{"compound": "lone Mo adatom on the Ti-alloyed Cu(100) surface, with Ti in 25% of top-layer sites", "method": "transition-state theory on r2SCAN+rVV10", "remark": "not checked against measurements; the adatom is metastable, as it's lower once it enters or rearranges the surface; the added element's arrangement is assumed; the prefactor is assumed, and may be tenfold off", "single-path rate of place exchange between adatom and surface atom at 25 °C [s⁻¹]": 3.4e+08, "single-path rate of place exchange between adatom and surface atom at 100 °C [s⁻¹]": 3.1e+09, "single-path rate of place exchange between adatom and surface atom at 250 °C [s⁻¹]": 4.1e+10, "single-path rate of place exchange between adatom and surface atom at 400 °C [s⁻¹]": 1.8e+11}